Simulation summary

Calculations on the etch step (*Ge)3GeH + MeOH(g) → (*Ge)3Ge(OCH3) + H2(g) (MeOH replacing H) on Ge(111):H (1 H per top Ge) (periodic slab with a lateral area of 1.25 nm²) with RPBE//r2SCAN+rVV10 (remark: r2SCAN+rVV10 missed its lab check on barriers) yield an activation barrier (from the adsorbed state) of 1.76 eV, a transition-state energy (relative to the separated reactants) of 1.93 eV, a reverse barrier (from the adsorbed products) of 1.73 eV and an overall barrier (largest rise from any state to a later one, desorption included) of 1.93 eV. With HSE06-D3(BJ)//r2SCAN+rVV10 with a CCSD(T) cluster correction, we obtain for the etch step (*Si)3SiCl + H2O(g) → (*Si)3Si(OH) + HCl(g) (H2O replacing Cl) on Si(111):Cl (1 Cl per top Si) (periodic slab with a lateral area of 1.15 nm²) (remark: r2SCAN+rVV10 missed its lab check on barriers) an activation barrier (from the adsorbed state) of 1.29 eV, a transition-state energy (relative to the separated reactants) of 1.19 eV, a reverse barrier (from the adsorbed products) of 1.30 eV and an overall barrier (largest rise from any state to a later one, desorption included) of 1.29 eV. Calculations on the ligand transfer F* + Ga(CH3)3 → CH3* + GaF(CH3)2, which hands CH3 to a top Zr atom (originally bonded to 6 F) on beta-ZrF4 (100) (lateral cell area of 1.54 nm²) with r2SCAN+rVV10 (remark: this method missed its lab check on barriers; a higher saddle may lie on the way; a lower path may exist) yield an activation barrier (from the adsorbed state) of 0.18 eV, a transition-state energy (relative to the separated reactants) of -0.78 eV and a reverse barrier (from the adsorbed products) of 0.23 eV. Calculations on the reaction O-H* + O-GeCl3* → (O)2GeCl2* + HCl (later ligand exchange; following O-H* + GeCl4 → O-GeCl3* + HCl; the grafted Ge is bonded to one O of the surface) on OH-terminated amorphous SiO2 (4.1 OH/nm²) (1.45 nm² slab cell) with ωB97M-V//r2SCAN+rVV10 (remark: r2SCAN+rVV10 missed its lab check on barriers; a higher saddle may lie on the way; one patch of a glass that a learned potential made) yield an activation barrier of 1.41 eV and a reverse barrier (from the adsorbed products) of 0.98 eV. Calculations on the etch step (*N)2(*NH)Si(SH) + HCl(g) → (*N)2(*NH)SiCl + H2S(g) (HCl replacing SH) on β-Si3N4(0001) with 6.0 NH2 and 6.0 NH per nm² (1.50 nm² cell) with HSE06-D3(BJ)//r2SCAN+rVV10 (remark: r2SCAN+rVV10 missed its lab check on barriers; a higher saddle may lie on the way; a lower path may exist; a proton is already shared or passed in the adsorbed state; the saddle may be that of another motion) yield an activation barrier (from the adsorbed state) of 2.35 eV. Calculations on the reaction NH2* → NH* + H* (decomposition of an adsorbed fragment; the group's H moves to a surface C atom that is two bonds from its site) at two neighbouring top atoms (C-NH2 and bare C) on otherwise H-covered diamond(111) (0.88 nm² cell) with RPBE//r2SCAN+rVV10 (remark: r2SCAN+rVV10 missed its lab check on barriers) yield an activation barrier of 1.24 eV and a reverse barrier of 1.18 eV. With HSE06-D3(BJ)//r2SCAN+rVV10, we obtain for the reaction SiH3CH3(g) → SiH2CH3* + H* (dissociative adsorption) at the two atoms of one dimer (bare Ge and bare Ge) on clean Si(001)-2×1 covered by a two-atomic-layer Ge overlayer (2.36 nm² slab cell) (remark: r2SCAN+rVV10 missed its lab check on barriers; a lower path may exist) an activation barrier (from the adsorbed state) of 0.70 eV, a transition-state energy (relative to the separated reactants) of 0.13 eV, a reverse barrier of 1.81 eV and an overall barrier (largest rise from any state to a later one) of 0.70 eV. With rev-vdW-DF2//r2SCAN+rVV10, we obtain for the reaction NH3 → NH2* + H* (dissociative adsorption) on bare GaAs(110) surface (1.35 nm² slab cell) (remark: r2SCAN+rVV10 missed its lab check on barriers) an activation barrier (from the adsorbed state) of 2.00 eV, a transition-state energy (relative to the separated reactants) of 0.86 eV and a reverse barrier of 0.49 eV. With HSE06-D3(BJ)//r2SCAN+rVV10, we obtain for the reaction Zn(CH3)2(g) + H* → ZnCH3* + CH4(g) (exchange with a surface group; the molecule's C atom bonds to the surface group's H atom, and the rest of the molecule stays on the surface) at a surface P atom on H-terminated InP(001)-(2×2) (dimers with one H each, 1.39 nm² simulation cell) (remark: not checked against measurements) an activation barrier (from the adsorbed state) of 0.99 eV, a transition-state energy (relative to the separated reactants) of 0.28 eV, a reverse barrier (from the adsorbed products) of 1.71 eV and an overall barrier (largest rise from any state to a later one, desorption included) of 0.99 eV. Calculations on the etch step (*Si)3CH + I(g) → (*Si)3C• + HI(g) (I• taking H) on 4H-SiC(000-1) slab whose top C atoms each carry one H (lateral cell area of 0.98 nm²) with r2SCAN+rVV10 (remark: this method missed its lab check on barriers; no saddle was found; on the hexagonally stacked one of this polytype's two terraces; semilocal DFT tends to lower or remove radicals' barriers; the gas has taken charge in one state, which semilocal DFT tends to put too low) yield an activation barrier (from the adsorbed state) of 1.66 eV. With rev-vdW-DF2//r2SCAN+rVV10, we obtain for the ligand transfer F* + AlH(CH3)2 → H* + AlF(CH3)2, which hands H to a top La atom (originally bonded to 9 F) on (0001) surface of LaF3 (lateral cell area of 1.33 nm²) (remark: r2SCAN+rVV10 missed its lab check on barriers; a higher saddle may lie on the way; a lower path may exist; other bonds change too; the barrier may be largely the molecule's release from another site; the saddle may be that of another motion) an activation barrier (from the adsorbed state) of 0.91 eV, a transition-state energy (relative to the separated reactants) of -0.62 eV, a reverse barrier (from the adsorbed products) of 0.35 eV and an overall barrier (largest rise from any state to a later one, desorption included) of 2.02 eV. Calculations on the ligand transfer F* + CCl4 → Cl* + CFCl3, which hands Cl to a top Hf atom (originally bonded to 6 F) on amorphous form of HfF4 (lateral cell area of 1.39 nm²) with RPBE//r2SCAN+rVV10 (remark: r2SCAN+rVV10 missed its lab check on barriers; one site of one small amorphous model; the saddle may be that of another motion) yield an activation barrier (from the adsorbed state) of 0.74 eV, a transition-state energy (relative to the separated reactants) of 1.15 eV, a reverse barrier (from the adsorbed products) of 0.25 eV and an overall barrier (largest rise from any state to a later one, desorption included) of 1.15 eV. With r2SCAN+rVV10, we obtain for the reaction Me* + H* → CH4 (ligand's removal by adsorbed hydrogen; following CH4 → Me* + H*) on bare Ta(110) (1.23 nm² cell) (remark: not checked against measurements) an activation barrier of 2.08 eV and a reverse barrier (from the adsorbed products) of 0.48 eV. With rev-vdW-DF2//r2SCAN+rVV10, we obtain for the reaction O-H* + SiHCl3 → O-SiHCl2* + HCl (first ligand exchange) on a-InGaZnO4 at a surface coverage of 6.9 OH/nm² (periodic cell with a 1.16 nm² cross section) (remark: r2SCAN+rVV10 missed its lab check on barriers; a higher saddle may lie on the way; one patch of a glass that a learned potential made; other bonds change too) an activation barrier (from the adsorbed state) of 0.74 eV and an overall barrier (largest rise from any state to a later one, desorption included) of 0.74 eV. Calculations on the reaction WF6 → WF5* + F* (dissociative adsorption) on bare Ir(111) (1.02 nm² cell) with rev-vdW-DF2//r2SCAN+rVV10 (remark: r2SCAN+rVV10 missed its lab check on barriers; the saddle may be that of another motion) yield an activation barrier (from the adsorbed state) of 0.82 eV, a transition-state energy (relative to the separated reactants) of 0.57 eV, a reverse barrier of 0.09 eV and an overall barrier (largest rise from any state to a later one) of 0.82 eV. Calculations on the reaction GaCl(g) + H* → GaHCl* (insertion in a surface bond) at a surface N atom on hydrogen-covered GaN(000-1) (H coverage of 3/4 monolayer, surface supercell of 1.05 nm²) with ωB97M-V//r2SCAN+rVV10 (remark: not checked against measurements) yield an activation barrier (from the adsorbed state) of 2.12 eV, a transition-state energy (relative to the separated reactants) of 0.62 eV and a reverse barrier of 1.44 eV. With RPBE//r2SCAN+rVV10, we obtain for the reaction TaCl5 → TaCl4* + Cl* (dissociative adsorption) on clean Al(111) (1.10 nm² slab cell) (remark: r2SCAN+rVV10 missed its lab check on barriers) an activation barrier (from the adsorbed state) of 0.04 eV, a transition-state energy (relative to the separated reactants) of 0.15 eV, a reverse barrier of 0.40 eV and an overall barrier (largest rise from any state to a later one) of 0.15 eV. Calculations on the reaction PH3(g) + CH3* → PH2* + CH4(g) (exchange with a surface group; the molecule's H atom bonds to the surface group's C atom, and the rest of the molecule stays on the surface) at a surface In atom on otherwise clean InSb(110) surface (Sb-H at a neighbouring site, 1.80 nm² periodic surface cell) with RPBE//r2SCAN+rVV10 (remark: not checked against measurements) yield an activation barrier (from the adsorbed state) of 1.18 eV, a transition-state energy (relative to the separated reactants) of 1.05 eV and a reverse barrier (from the adsorbed products) of 1.57 eV. With r2SCAN+rVV10, we obtain for the ligand transfer F* + AlCl(CH3)2 → Cl* + AlF(CH3)2, which hands Cl to a top Al atom (originally bonded to 5 F) on α-AlF3, (11-20) surface (lateral cell area of 1.39 nm²) (remark: this method missed its lab check on barriers; a higher saddle may lie on the way; a lower path may exist) an activation barrier (from the adsorbed state) of 0.16 eV, a transition-state energy (relative to the separated reactants) of -1.84 eV and a reverse barrier (from the adsorbed products) of 0.23 eV. With HSE06-D3(BJ)//r2SCAN+rVV10, we obtain for the reaction O-H* + GaBr3 → O-GaBr2* + HBr (first ligand exchange) on hydroxyl-terminated β-Ga2O3(010), 5.8 terminal OH and 5.8 bridging OH per nm² (1.37 nm² slab cell) (remark: r2SCAN+rVV10 missed its lab check on barriers; a lower path may exist; the saddle may be that of another motion) an activation barrier (from an intermediate) of 0.93 eV, a transition-state energy (relative to the separated reactants) of -1.08 eV and a reverse barrier (from an intermediate) of 0.80 eV. Calculations on the reaction Si2H6(g) + H* → SiH3* + SiH4(g) (exchange with a surface group; the molecule's Si atom gives one of its own H atoms to the leaving group, and takes the surface's) at a surface Sn atom next to Ge on H-passivated Ge(001)-(2×1) (2.56 nm² slab cell) with rev-vdW-DF2//r2SCAN+rVV10 (remark: not checked against measurements) yield an activation barrier (from the adsorbed state) of 1.75 eV, a transition-state energy (relative to the separated reactants) of 1.42 eV, a reverse barrier (from the adsorbed products) of 2.07 eV and an overall barrier (largest rise from any state to a later one, desorption included) of 1.75 eV. Calculations on the reaction MeOH → OMe* + H* (dissociative adsorption) on clean m-HfO2(-111) (periodic cell with a 1.31 nm² cross section) with rev-vdW-DF2//r2SCAN+rVV10 (remark: r2SCAN+rVV10 missed its lab check on barriers) yield an activation barrier (from the adsorbed state) of 0.19 eV, a transition-state energy (relative to the separated reactants) of -1.21 eV and a reverse barrier of 0.21 eV. With rev-vdW-DF2 on r2SCAN+rVV10 geometries, we obtain for the reaction Zr-O + NH3 → Zr-NH2 + H-O of one molecule with one Zr-O bond in amorphous ZrSiO4 (at the bond with the lowest transition state found) (remark: barely checked against measurements; a learned potential made the glass; probably about 0.2 eV too low, to judge by coupled cluster on molecules; the search is unsure in glasses with a metal; the attacked bond doesn't fully break) an activation barrier (from the molecule's lowest state beside the bond) of 0.82 eV. Calculations on the reaction N2H4(g) → NH2* + NH2* (dissociative adsorption; NH2 goes to the In rest atom and NH2 to the In adatom) at an adatom and the nearest rest atom (bare In and bare In) on clean InN(0001) with a 2×2 In-adatom reconstruction (1.30 nm² slab cell) with HSE06-D3(BJ)//r2SCAN+rVV10 (remark: r2SCAN+rVV10 missed its lab check on barriers; a structure isn't fully relaxed; its electronic state is in doubt) yield an activation barrier (from the adsorbed state) of 1.48 eV, a transition-state energy (relative to the separated reactants) of -0.53 eV and a reverse barrier of 3.08 eV.